We ran HSE06 on r²SCAN geometries on an In atom (bonded to 5 O; to 6 O without the defect; 3.79 Å from the defect) at an O vacancy (charge +2; the missing O was bonded to 2 Ga and 2 Zn; nearest metals Ga at 2.0 Å, Zn at 2.4 Å, Ga at 2.8 Å, Zn at 2.9 Å and Zn at 3.3 Å) in amorphous mixed oxide of indium, gallium and zinc in the atomic proportions 1:4:1 (remark: such values missed their lab check, which had only other elements; a learned potential made the glass; the sign means little, as η is near 1) and found that its ¹¹⁵In quadrupole coupling C_Q (eQV_zz/h) is 186 MHz.
When an In atom (bonded to 6 O; 3.80 Å from the defect) at interstitial H (charge -1; as H on metal; nearest metals Zn at 1.6 Å, Zn at 1.7 Å, In at 2.9 Å, In at 3.3 Å and Zn at 3.6 Å) in amorphous InZnO_x (In/Zn = 2/1) is calculated with HSE06 on r²SCAN geometries (remark: such values missed their lab check, which had only other elements; a learned potential made the glass; usually not the lowest form at this charge; includes a lasting rearrangement of the glass), the ¹¹⁵In quadrupole coupling C_Q (eQV_zz/h) is 236 MHz.
When an In atom (bonded to 5 O at 2.04 to 2.38 Å) in amorphous mixed oxide of indium, gallium and zinc in the atomic proportions 5:1:3 (defect-free, melt-quenched sample 5) is calculated with LAK on r²SCAN geometries (remark: such values missed their lab check, which had only other elements; a learned potential made the glass), the ¹¹⁵In quadrupole coupling C_Q (eQV_zz/h) is 191 MHz.
We ran LAK on r²SCAN geometries on an In atom (bonded to 5 O at 2.08 to 2.20 Å) in amorphous mixed oxide of indium, gallium and zinc in the atomic proportions 3:2:1 (defect-free, melt-quenched sample 3) (remark: such values missed their lab check, which had only other elements; a learned potential made the glass) and found that its ¹¹⁵In quadrupole coupling C_Q (eQV_zz/h) is 220 MHz.
We ran LAK on r²SCAN geometries on an In atom (bonded to 5 O; to 6 O without the defect; 2.72 Å from the defect) at an O vacancy (charge 0; the missing O was bonded to 1 In and 3 Ga; nearest metals Ga at 1.6 Å, Ga at 1.7 Å, Ga at 2.3 Å, In at 2.7 Å and Ga at 3.2 Å) in amorphous InGaO_x (In/Ga = 1/2) (remark: such values missed their lab check, which had only other elements; a learned potential made the glass) and found that its ¹¹⁵In quadrupole coupling C_Q (eQV_zz/h) is 247 MHz.
We ran r²SCAN with semicore states on an In atom (bonded to 6 O at 2.14 to 2.41 Å) in amorphous mixed oxide of indium, gallium and zinc in the atomic proportions 2:1:1 (defect-free, melt-quenched sample 8) (remark: such values missed their lab check, which had only other elements; a learned potential made the glass) and found that its ¹¹⁵In quadrupole coupling C_Q (eQV_zz/h) is 243 MHz.
When an In atom (bonded to 6 O at 2.12 to 2.36 Å) in amorphous In-Zn oxide (In:Zn = 1:1) (defect-free, quenched sample 6) is calculated with LAK on r²SCAN geometries (remark: such values missed their lab check, which had only other elements; a learned potential made the glass), the ¹¹⁵In quadrupole coupling C_Q (eQV_zz/h) is 181 MHz.
We ran r²SCAN on an In atom (with a share of the trapped electrons; neighbours O at 2.08, 2.15, 2.16 and 2.20 Å; nearest metal In at 2.96 Å; 2.75 Å from the defect) at an O vacancy (charge 0; the missing O was bonded to 3 In; nearest metals In at 2.1 Å, In at 2.2 Å, In at 2.8 Å, In at 3.6 Å and In at 3.6 Å) in amorphous mixed oxide of indium, gallium and zinc in the atomic proportions 10:1:1 (remark: such values missed their lab check, which had only other elements; a learned potential made the glass; it may ionize in a larger cell; includes a lasting rearrangement of the glass) and found that its ¹¹⁵In quadrupole coupling C_Q (eQV_zz/h) is 281 MHz and its quadrupole asymmetry parameter η is 0.33.
When an In atom (with a share of the trapped electrons; neighbours O at 2.11, 2.15, 2.15, 2.26 and 2.47 Å; nearest metal Ga at 3.06 Å; 2.13 Å from the defect) at an O vacancy (charge 0; the missing O was bonded to 3 In and 1 Ga; nearest metals Ga at 1.6 Å, In at 2.1 Å, In at 2.3 Å, In at 2.6 Å and In at 3.2 Å) in amorphous In-Ga oxide (In:Ga = 1:1) is calculated with LAK on r²SCAN geometries (remark: such values missed their lab check, which had only other elements; a learned potential made the glass), the ¹¹⁵In quadrupole coupling C_Q (eQV_zz/h) is 172 MHz and the quadrupole asymmetry parameter η is 0.68.
When an In atom (bonded to 5 O; to 6 O without the defect; 2.50 Å from the defect) at an O vacancy (charge +2; the missing O was bonded to 2 In and 2 Zn; nearest metals Zn at 2.2 Å, In at 2.5 Å, Zn at 2.6 Å, In at 2.7 Å and Zn at 3.6 Å) in amorphous mixed oxide of indium, gallium and zinc in the atomic proportions 3:1:1 is calculated with HSE06 on r²SCAN geometries (remark: such values missed their lab check, which had only other elements; a learned potential made the glass), the ¹¹⁵In quadrupole coupling C_Q (eQV_zz/h) is -314 MHz.
We ran HSE06 on r²SCAN geometries on an In atom (with a share of the trapped electrons; neighbours O at 2.17, 2.20 and 2.29 Å; nearest metal In at 2.92 Å; 4.08 Å from the defect) at an O vacancy holding one H (charge -1; as H on metal; the missing O was bonded to 2 In and 2 Ga; nearest metals Ga at 1.8 Å, In at 2.4 Å, Ga at 2.5 Å, In at 3.1 Å and In at 3.3 Å) in amorphous mixed oxide of indium, gallium and zinc in the atomic proportions 2:3:1 (remark: such values missed their lab check, which had only other elements; a learned potential made the glass; it may ionize in a larger cell; metals trap two of the electrons, and in HSE06 such forms are almost never as stable as charge +1) and found that its ¹¹⁵In quadrupole coupling C_Q (eQV_zz/h) is -334 MHz and its quadrupole asymmetry parameter η is 0.55.
We ran LAK on r²SCAN geometries on an In atom (neighbours O at 2.04, 2.07, 2.10, 2.24, 2.30 and 2.62 Å; nearest metal Ga at 2.95 Å; 3.1 Å from the defect) at interstitial H (charge +1; as a hydroxyl; nearest metals Ga at 2.5 Å, In at 2.7 Å, Ga at 2.9 Å, In at 3.1 Å and Zn at 3.1 Å) in non-crystalline InGaZnO4 formed by cooling at 3 kelvin per picosecond (remark: such values missed their lab check, which had only other elements; a learned potential made the glass) and found that its ¹¹⁵In quadrupole coupling C_Q (eQV_zz/h) is 296 MHz and its quadrupole asymmetry parameter η is 0.71.